First-principles data

HfO2 (Pca21), polar orthorhombic structure, axes b < c < a, in shear on (110) along [001], other stresses relaxed by DFT (r2SCAN) => ε⊥ (normal to the slip plane) at shear strain γ = 9.2% 0.4 %
hydroxyl-covered (0001) face of alpha-Al2O3 bearing 15.3 bridged OH groups per square nanometre, Al atom (in C4H13AlN; bonded to 2 H and N, and to 2 O of the surface) of the adsorbed product of the step O-H* + AlH3(NEtMe2) → O-AlH2(NEtMe2)* + H2, coverage 0.73 per nm² by PBEsol ΔSCF on r2SCAN+rVV10 geometries (remark: not checked against measurements; the product may have lower forms) => core-level Al 2p3/2 binding-energy shift (relative to Al bonded to 3 H and N in gaseous AlH3(NEtMe2)) -1.16 eV
subsurface interstitial S under the Sc-terminated ScSi(010) surface, axes c < a < b, 1.7 S atoms/nm², most stable site up to 2.15 Å deep by rev-vdW-DF2 (remark: run without spin, though it may be magnetic; metastable, as a structure with a displaced host atom lies over 1 eV lower) => maximum host-atom displacement Δr_max 0.83 angstrom, E_strain(host) 2.86 eV
β-Ga2O3 (C2/m), W(Ga) defect, octahedral Ga site, charge +2, 1 unpaired electron, no free-carrier scattering, 1e20 defects/cm³, averaged over directions by r2SCAN + T-matrix and Boltzmann transport (remark: this method missed its lab check on dopants that give free carriers; the defect's scattering is probably a little low; leaves out scattering by the defect's spin or reorientation; probably a little high, from the phonon mesh) => relative decrease in lattice thermal conductivity κL at 300 K 23 %, Δ(1/κ) at 300 K 16 m K/kW
Si(100)-(2×1), with one F on each dimer atom, N atom (bonded to 2 C and Ti; one of 3 alike) of intact adsorbed Ti(NMe2)4, coverage 0.85 per nm² by r2SCAN ΔSCF on r2SCAN+rVV10 geometries (remark: its lab check passed, but had no case like this; partly dissociated, with a bond stretched by over 18%; at best metastable, as a reacted form is lower) => BE(N 1s) relative to E_vac of the surface prior to adsorption (single-line experimental calibration) 403.97 eV
(110) silicon with HfO2 over an interlayer of SiO2, O atom (bonded to 1 H at 0.96 Å and 2 Hf at 2.00 to 2.33 Å; bonded to the added H; 2.9 Å into the amorphous HfO2 from the SiO2/HfO2 interface nearest the channel's lower face) at interstitial H (charge +1; 2.4 Å into the amorphous HfO2 from the SiO2/HfO2 interface nearest the channel's lower face) in a stack by HSE06 ΔSCF (remark: atoms' shifts narrowly missed their lab check; one small model of the interface; includes this model's interface dipole) => O 1s core-level shift relative to the mean binding energy inside the defect-free amorphous SiO2 on the channel's upper face -0.26 eV
hydroxylated anatase TiO2(001) surface (4.7 terminal OH/nm²), O atom (in CH3O3S; bonded to S, and to Ti of the surface; one of 2 alike) of reacted MeSO3H (split into CH3O3S (on Ti) and H (on O)), coverage 0.78 per nm² by r2SCAN on r2SCAN+rVV10 geometries (remark: the real surface's full reconstruction is left out; other products may be lower) => ground-state QTAIM charge of O -1.35 e, net Bader charge of the core-ionized oxygen atom, core-hole charge included -0.77 e, increase in the adsorbate's Bader electron population with the core hole (an overestimate of the charge transfer) 0.19, highest minus lowest initial-state O 1s core-level shift (CLS) among like atoms 0.16 eV
hydroxylated α-cristobalite SiO2(101) (single silanols, 4.9 OH/nm²), surface O atom (bonded to H and Si, and to V of the adsorbate; level with the adsorbate-free surface's top heavy atom) beside the adsorbed product of the step O-VO(OiPr)2* + H → O-VO(OiPr)(OCMe2)* + H2 (earlier: VO(OiPr)3 binds at O-H and loses OiPr as iPrOH), coverage 0.61 per nm² by r2SCAN ΔSCF on r2SCAN+rVV10 geometries (remark: its lab check passed, but had no case like this; the product may have lower forms) => BE(O 1s) relative to E_vac of the surface prior to adsorption (single-line experimental calibration) 539.08 eV, O 1s binding energy shift relative to the substrate peak 1.11 eV, initial-state O 1s chemical shift referenced to the substrate signal 0.89 eV, O 1s final-state shift vs. the substrate line 0.22 eV
4H-SiC, nearest-neighbor O(i)–Sc(Si) pair, in its lowest form at each charge by DFT (r2SCAN) (remark: not checked against measurements) => lowest principal value of the elastic dipole tensor for q = -1, EF = E_VBM (positive = expansive) 14.6 eV, intermediate principal value of the elastic dipole tensor (positive = expansive) for charge state -1, Fermi level at the VBM 23.2 eV, largest principal value of the elastic dipole tensor in charge state -1 with the Fermi level at the VBM (positive for lattice expansion) 44.0 eV
aqueous Si-Ge scission with F⁻ as the etching species (SiH2(GeH3)-GeH3 cluster for SiGe), 6 further explicit waters, etchant at 1 mol/L, associative path by r2SCAN-D4/SMD//B3LYP-D4 (remark: this method missed its lab check; the change with temperature is unreliable; ωB97M-V's barriers for Ge and SiGe are far above those from measured etch rates) => log10 of the reaction rate per bond in 1/s from the Eyring equation at 80 °C with 1 M etchant 0.3
one Nb atom on free-standing monolayer 1H-MoS2 with Nb in place of one Mo by rev-vdW-DF2 on r2SCAN+rVV10 geometries (remark: the same calculation in r2SCAN+rVV10 missed its lab check) => saddle-point energy for permeation relative to the free atom -1.86 eV, energy relative to an adatom on the pristine sheet at the transition state for passing through 1.11 eV
ZnO, Cr(Zn) defect, charge +2, 2 unpaired electrons, no free-carrier scattering, 1e20 defects/cm³, averaged over directions by HSE06 (partly with r2SCAN force constants) + T-matrix and Boltzmann transport (remark: the same calculation in r2SCAN missed its lab check on dopants that give free carriers; leaves out scattering by the defect's spin or reorientation) => κ_lat at 300 K with the defects modeled as pure mass disorder 53.4 W m-1 K-1
homogeneous gas reaction in which MoH2Cl3 and AlH3 swap ligands to yield MoH3Cl2 and AlH2Cl by ωB97M-V//ωB97X-D3(BJ) (remark: not checked against measurements) => enthalpy change from reactants to products at 298 K -66.1 kJ mol⁻¹, free enthalpy of reaction ΔrG at 100 °C and 1 bar -67.3 kJ mol⁻¹, free enthalpy of reaction ΔrG at 200 °C and 1 bar -68.0 kJ mol⁻¹, free enthalpy of reaction ΔrG at 300 °C and 1 bar -68.7 kJ mol⁻¹, free enthalpy of reaction ΔrG at 400 °C and 1 bar -69.4 kJ mol⁻¹
Nb4N3 (I4/mmm), Na diffusing interstitially by optB86b-vdW on r2SCAN geometries (remark: not checked against measurements) => activation energy for migration within the (001) plane 2.59 eV, upper bound on the barrier to 3D long-range migration, Em 3.48 eV, dissolution energy of Na at the rate-limiting saddle point (reference: bulk sodium) 9.91 eV
GaN, nearest-neighbor V(Ga)–Mn(Ga) pair, charge +1, spin 2, about C1 symmetry, nucleus: Ga with 4 N at 1.93 to 1.95 Å, 5.17 Å from the atom with the most spin by r2SCAN on HSE06 geometries (remark: a state with opposed spins is lower; the ground state is unsure) => ⁶⁹Ga quadrupolar coupling constant CQ 9.10 MHz, net unpaired spin inside the atomic Voronoi polyhedron -0.005 electrons
the aqueous cleavage of the Ge-O bond of Ge(OH)3-OSiH3 (a cluster model of SiGe's oxide) by OH⁻, 2 further explicit waters, etchant at 1 mol/L, associative path by ωB97M-V/SMD//B3LYP-D4 (remark: this method missed its lab check) => E_elec(RC) rel. to isolated reactants -89.0 kJ mol⁻¹, ΔE_elec of TS1 (Ge–O formation, H transfer) vs. separated reactants -62.5 kJ mol⁻¹, electronic energy ΔE of the addition intermediate referenced to the free reactants -113.3 kJ mol⁻¹, electronic energy of the second saddle point (Ge-O breaking) relative to the separated-reactant asymptote -82.7 kJ mol⁻¹, electronic energy of the product complex relative to the isolated reactants -99.1 kJ mol⁻¹